Calculated properties

* 4H-silicon carbide, pair made of a Si-on-C antisite defect and F at an interstitial site (Si_C–F_i), 4H polytype, charge 0, spin 1/2, on the hexagonal site of C, about Cs symmetry, nucleus: Si with 4 C at 1.88 to 1.89 Å, 4.84 Å from the atom with the most spin: DD-PBE0 on HSE06 geometries (remark: this charge is never the stable one) integrated spin magnetization in the atom's Voronoi volume 0.017 electrons
* α-cristobalite SiO2(101) at a hydroxyl coverage of 4.9 nm⁻² (one OH per silanol Si), reaction O-WF5* + MeNH2 → O-WF4(NHMe)* + HF (co-reactant's ligand exchange; following O-H* + WF6 → O-WF5* + HF; the grafted W is bonded to one O of the surface), 1.63 nm² surface cell: rev-vdW-DF2//r²SCAN+rVV10 (remark: not checked against measurements) energy of adsorption of the unreacted species (exothermic taken as negative) -0.93 eV, net energy change from isolated reactants to isolated products -0.03 eV, reaction energy from isolated reactants to adsorbed products (before desorption) -0.49 eV, volatile by-product desorption energy 0.47 eV
* aluminum nitride (AlN), pair made of substitutional Si on the Al site and substitutional Ti on the Al site (SiAl–TiAl), most stable configuration of each charge state: DFT-HSE06 (remark: not checked against measurements) E(+/0) - E_VBM 4.36 eV, pressure coefficient of the energy separation from the VBM up to the (+1/0) level 13 meV/GPa, d[EC − ε(+1/0)]/dP 31 meV/GPa
* gaseous MoCl(CO)4, name: tetracarbonylchloromolybdenum: binary-encounter-Bethe (BEB) theory on G0W0 levels//ωB97X-D3(BJ) (remark: not checked against measurements) total electron impact ionisation cross-section at 10 eV 0.501 Å², total electron impact ionisation cross-section at 12 eV 1.40 Å², total electron impact ionisation cross-section at 15 eV 3.28 Å², total electron impact ionisation cross-section at 20 eV 7.19 Å², total electron impact ionisation cross-section at 30 eV 13.6 Å², total electron impact ionisation cross-section at 50 eV 19.1 Å²
* hydroxylated monoclinic ZrO2(001), with 7.5 bridging OH per nm², reaction O-H* + Ta(NMe2)5 → O-Ta(NMe2)4* + HNMe2 (first ligand exchange), 1.07 nm² cell: HSE06-D3(BJ)//r²SCAN+rVV10 (remark: r2SCAN+rVV10 missed its lab check on barriers; crowded by its periodic images) activation barrier relative to the adsorbed state 0.23 eV, TS energy vs. separated reactants -1.16 eV, reverse barrier from the adsorbed products 0.68 eV
* polar o-phase (Pca21) HfO2 (101) film with 5 layers of metal ions and vacuum on both sides, polar along c, both faces bare: r²SCAN+rVV10 (remark: not checked against measurements; it may have no barrier to the lower form; only metastable; the k-mesh can miss a band edge) electron affinity from the bulk CBM at the positive polar surface 0.92 eV
* β-Si3N4 (10-10) surface without adsorbates, reacted SiH2Cl2 (split into ClH2Si (on N) and Cl (on Si)), adsorbed at an areal density of 0.76/nm²: r²SCAN on r²SCAN+rVV10 geometries (remark: other products may be lower) adsorbate-induced VL shift vs. the surface before adsorption -0.02 eV
* defect complex of N_O and H near the interface of amorphous Al2O3 on amorphous InGaZnO4, within non-crystalline InGaZnO4, 6.5 Å from interface no. 1: DFT-r2SCAN (remark: one site in one model; includes a wider rearrangement of the stack; the passivant doesn't stay bonded at the defect; an unsure charge correction; not checked against measurements) dissociation energy for release of a free H atom, defect charge q = +4 in both initial and final states 4.59 eV
* amorphous 1:2:1 indium-gallium-zinc oxide, Ga atom (bonded to 5 O; 3.89 Å from the defect) at interstitial H (charge +1; as a hydroxyl; nearest metals Ga at 2.5 Å, In at 2.7 Å, In at 3.0 Å, Zn at 3.0 Å and Ga at 3.1 Å): DFT-r2SCAN (remark: not checked against measurements; a learned potential made the glass; without the cell's charged background, about 0.2 eV higher per unit of positive charge; with the core hole its sign may differ) Ga 1s BE shift (initial state only) vs. mean Ga BE of the defect-free film -0.29 eV, initial-state ΔBE(Ga 1s) vs. the same atom without the defect 0.09 eV
* reaction Ti(cyclo[CCHCHCHCH])Cl3* → TiCl3* + cyclo[CCHCHCHCH]* on Si/Ti-terminated C54-TiSi2(131) (axes a < b < c): r²SCAN+rVV10//rev-vdW-DF2 (remark: the same calculation in rev-vdW-DF2 missed its lab check; an adsorbate's ring lies on the surface, and has nearly left its metal; close to its periodic image, so may depend on the cell's size; the saddle has no imaginary mode on a rigid slab; the barrier may be too low, as DFT didn't follow the whole path; the saddle is mainly another motion than the bond's breaking) Ea from the adsorbed reactant 1.22 eV
* TaSi2 [P6222], free-standing 0.83 nm diameter [2-1-10] nanowire, 18 atoms per repeat, as Ta6Si12: DFT-r2SCAN (remark: partly reconstructed from the ideal cut) average relaxation-induced bond strain with respect to the ideal as-cut geometry -1.9 %, largest center-to-center distance between atoms across the nanowire 7.2 Å
* zincblende aluminium phosphide, substitutional I on the P site (IP): DFT-HSE06 (remark: a charge may not be stable) E(2+/+) - E_VBM 1.90 eV, E_CBM - E(2+/+) 0.38 eV, E(+/0) - E_VBM 2.11 eV, E_CBM - E(+/0) 0.17 eV
* surface reaction TaF5_ad → TaF4_ad + F_ad on Al-terminated Al3Ta(110) in the presence of 17.2 coadsorbed H per nm², 1.4 nm² surface supercell: harmonic transition-state theory on optB88-vdW//rev-vdW-DF2 (remark: the same calculation in rev-vdW-DF2 missed its lab check on clean surfaces' barriers; the surface itself rearranges; the search may have missed a lower arrangement of the layer; may include a further rebuilding of the surface; any barrier to entering the layer is left out; may be too fast, as any rise to the separated fragments isn't counted) log10(reaction probability per collision from the gas) at 300 °C, site blocking by the layer ignored 0.0
* initially bare α-Al2O3(1-102), after replacing 8.2 O per nm² by S, reaction O(surface) + H2S(g) → S(surface) + H2O(g), surface unit cell of 1.22 nm²: HSE06//r²SCAN+rVV10 (remark: not checked against measurements; a rebuilt layer, which a real surface needn't reach) integral reaction energy at this coverage, averaged from zero coverage 0.63 eV, average reaction energy from 6.6 per nm² to this coverage 0.67 eV
* elementary step MoO2I2* → MoO2I* + I* on Zn-covered Mo(110) with 14.3 preadsorbed Zn atoms per nm², 1.12 nm² surface supercell: r²SCAN+rVV10//rev-vdW-DF2 (remark: the same calculation in rev-vdW-DF2 missed its lab check on clean surfaces' barriers) energy of the activated complex relative to the reactant in the gas phase -2.18 eV, transition-state destabilisation relative to the clean surface, both energies referenced to the gas (positive = less stable) 4.44 eV
* rutile TiO2 [P42/mnm], Rh on Ti's site, charge 0, spin 1/2, about C2h symmetry, nucleus: O with 3 Ti at 1.94 to 1.98 Å, 4.08 Å from the atom with the most spin, mean of 4 alike, the lower in isotropic coupling's size of 2 such: DFT-HSE06 oxygen-17 hyperfine interaction tensor eigenvalue closest to zero 0.10 MHz, principal component of A(¹⁷O) with the second-largest magnitude 0.12 MHz, oxygen-17 hyperfine interaction tensor eigenvalue farthest from zero -1.73 MHz, core-polarisation term of the isotropic ¹⁷O HFCC 0.41 MHz
* AlInP2 [P-4m2], Ru at an interstitial site (Ru_i): DFT-HSE06 nearest-neighbour Ru–P distance, charge state +2 2.54 Å, nearest-neighbour Ru–Al distance, charge state +1 2.52 Å, nearest-neighbour Ru–Al distance, charge state 0 2.46 Å, nearest-neighbour Ru–P distance, charge state -1 2.37 Å, nearest-neighbour Ru–P distance, charge state -2 2.47 Å
* (0001) surface of LaF3, ligand transfer F* + AlCl(CH3)2 → CH3* + AlFCl(CH3), which hands CH3 to a top La atom (originally bonded to 9 F; already with 2 CH3 in place of as many F), surface unit cell of 1.33 nm²: r²SCAN+rVV10 (remark: not checked against measurements) adsorption energy of the unreacted molecule (negative = exothermic) -1.88 eV, reaction energy from the separated reactants to the adsorbed products, before desorption -1.00 eV
* Si(111), with one CH3 on each top Si atom, F atom (bonded to Si of the surface) of reacted ClF3 (split into ClF (with no bond to the surface), CH3F (with CH3 from the slab, with no bond to the surface) and F (on Si)), coverage 0.87 per nm²: HSE06 ΔSCF on r²SCAN+rVV10 geometries (remark: other products may be lower) binding energy Eb of the fluorine 1s level with respect to the vacuum level of the surface without adsorbates (calibrated to one measured line) 689.47 eV
* Ge4SSe3 [P-1], substitutional Co on the Ge site (CoGe), chemically ordered alloy, 2i lattice site, coordination shell of 1 S and 2 Se with mean radius 2.53 Å: r²SCAN+rVV10 with HSE06 band edges (remark: a further charge may be stable; this method missed its lab check) most positive thermodynamically stable charge state 0.00 e, lowest stable net charge -1 e
* one F atom replacing one O atom in amorphous In-Ga-Zn oxide (In:Ga:Zn atomic ratio 5:1:6), O site, d(O–In) = 1.99, 2.19, 2.20, 2.24 Å in the pristine structure: HSE06 (relaxed in HSE06) (remark: a learned potential made the glass; not checked against measurements; one site in one model) Fermi level, counted upwards from the conduction band minimum, at which the ion takes two electrons and parts into a neutral O vacancy and a distant ion (charge +1) 0.07 eV
* trinickel silicide (Ni3Si) [Pm-3m], Br interstitial migration, Br on the Si sublattice in equilibrium, displaced Si ejected, ambient 1 bar of Br2, dilute-limit, compound formation neglected: PBEsol + harmonic transition-state theory on rescaled r²SCAN geometries and vibrations (remark: not checked against measurements; the small cell strains the interstitial, raising its energy; the small cell strains the saddle, raising its energy; one saddle of the network is mostly a move of host atoms, with an assumed prefactor; reaching this path from the most stable site may cost more) common logarithm of the permeability coefficient in atoms per metre per second at 100 °C -90.4, common logarithm of the permeability coefficient in atoms per metre per second at 400 °C -42.3, common logarithm of the permeability coefficient in atoms per metre per second at 800 °C -20.0
* amorphous InGaZnO4, reaction In-O + NH3 → In-NH2 + H-O of one molecule with one In-O bond, at one 2.09 Å bond picked for a low transition state, with the attacked In bonded to 5 O, and the leaving O to 1 Zn and 2 In at angles of 93° and 132° to the bond: r²SCAN+rVV10 (remark: barely checked against measurements; a learned potential made the glass; other bonds change too; probably about 0.2 eV too low, to judge by coupled cluster on molecules; the search is unsure in glasses with a metal; a higher saddle may lie on the way) barrier height from the molecule's lowest-energy configuration adjacent to the bond 0.74 eV
* protonolysis reaction Ta(NH2)3I2(g) + NH3(g) → Ta(NH2)4I(g) + HI(g): r²SCAN-D4//ωB97X-D3(BJ) (remark: the same calculation in ωB97M-V missed its lab check on activation energies; the saddle lies below the separated products) activation enthalpy at 298 K relative to the separated reactants on the singlet surface 16.4 kJ mol⁻¹
* amorphous Si2N2O surface with 1.7 NH2/nm², 3.4 OH/nm² and 3.4 NH/nm², etch step (*N)(*O)2Si(OH) + H2O(g) → (*N)(*O)Si(OH)2 + *OH (H2O breaking the Si-O back bond, with a neighbouring group of the surface as the proton's relay), Si site, reactant r(Si-O) = 1.62, 1.63, 1.63 Å and r(Si-N) = 1.71 Å, rupture of the 1.63 Å bond, A_cell = 1.18 nm²: HSE06-D3(BJ)//r²SCAN+rVV10 (remark: its edge-sharing tetrahedra may be unusually reactive; one patch of a glass that a learned potential made; one site of one small amorphous model; the surface is metastable, as it has a lower form) calculated thin-slab band gap including surface states with the products adsorbed 5.13 eV
* amorphous 1:3:6 indium-gallium-zinc oxide, Zn atom (bonded to 4 O; 3.60 Å from the defect) at interstitial H (charge -1; as a hydroxyl; nearest metals Zn at 2.3 Å, Zn at 2.5 Å, Ga at 2.6 Å, Ga at 2.6 Å and Zn at 2.7 Å): HSE06 on r²SCAN geometries (remark: such values missed their lab check; a learned potential made the glass; it may ionize in a larger cell; metals trap two of the electrons, and in HSE06 such forms are almost never as stable as charge +1) C_Q (e²qQ/h) of ⁶⁷Zn -26.5 MHz
* zincblende GeSi, substitutional Au on the Si site (AuSi), ordered alloy, total magnetic moment 2 μB for q = +1 and 1 μB for q = 0: DD-r²SCAN (remark: the spin is unsure) E(+/0) - E_VBM 0.19 eV, E_CBM - E(+/0) 0.91 eV
* amorphous oxide of In and Ga in the atomic ratio 1:2, O atom (bonded to 1 In and 2 Ga; 3.62 Å from the defect) at an O vacancy holding two H (charge +2; as one H on metal and a hydroxyl; the missing O was bonded to 1 In and 2 Ga; nearest metals Ga at 1.9 Å, In at 2.2 Å, Ga at 2.5 Å, Ga at 2.8 Å and Ga at 3.6 Å): HSE06 on r²SCAN geometries (remark: such values missed their lab check; a learned potential made the glass) ¹⁷O QCC (C_Q) 4.89 MHz
* gaseous SeOBr2, name: dibromooxoselenium: binary-encounter-Bethe (BEB) theory on G0W0 levels//ωB97X-D3(BJ) (remark: not checked against measurements) ⟨σ_ion v⟩ for Maxwellian electrons at kT_e = 2 eV 3.4e-16 m³/s, ⟨σ_ion v⟩ for Maxwellian electrons at kT_e = 3 eV 3e-15 m³/s, ⟨σ_ion v⟩ for Maxwellian electrons at kT_e = 5 eV 2e-14 m³/s, ⟨σ_ion v⟩ for Maxwellian electrons at kT_e = 10 eV 1e-13 m³/s
* V_O near the GeO2/Ge(111) interface, 2.3 Å deep in the a-GeO2 layer measured from interface 1, bonded to 2 Ge: DFT-HSE06 (remark: one site in one model; one charge is only metastable; the carrier is trapped on other atoms nearby; this method missed its lab check; includes rebonding) configuration coordinate displacement ΔQ for the 0/-2 transition 20.3 amu^½ Å
* zinc(II) oxide (ZnO), pair made of substitutional Ag on the Zn site and substitutional Al on the Zn site (AgZn–AlZn), charge 0, C1 symmetry, local vibrational mode: the 2nd highest of 8: HSE06 at r²SCAN's lattice (remark: its lab check passed, but had no case like this) wave number within the harmonic approximation 695 cm^-1
* S migration along the hcp Ru (11-24)[1-100] symmetric tilt GB: DFT-r2SCAN (remark: this method missed its lab check; may depend on the cell's width) change in diffusion activation energy from bulk to boundary (direction of lowest activation energy) -1.03 eV, activation energy in the easiest direction minus the bulk value, plus the segregation energy -3.40 eV